{"formula": "ScGaN2", "sg": "P4/mmm", "xc": "SevenNet-0 (machine-learned potential)", "formation energy from the elements [eV per atom]": -1.03}